InGaZnO4 (amorphous, low density, 5.53 g/cm³), In atom (neighbours O at 2.09, 2.15, 2.16, 2.21, 2.24 and 2.42 Å; nearest metal Ga at 3.06 Å; 4.04 Å from the defect) at an O vacancy holding one H (charge 0; as H on metal; the missing O was bonded to 1 In and 2 Zn; nearest metals Zn at 1.3 Å, Zn at 2.1 Å, In at 2.1 Å, Ga at 3.1 Å and Zn at 3.7 Å); LAK on r2SCAN geometries (remark: not checked against measurements; a learned potential made the glass; it may ionize in a larger cell; the isotropic part lacks core polarization; this form is never the stable one in HSE06); isotropic ¹¹⁵In HFCC: 156 MHz; ¹¹⁵In hyperfine coupling tensor principal component (smallest in magnitude): 154 MHz; principal ¹¹⁵In hyperfine coupling constant of intermediate magnitude: 155 MHz; principal ¹¹⁵In hyperfine coupling constant of greatest magnitude: 161 MHz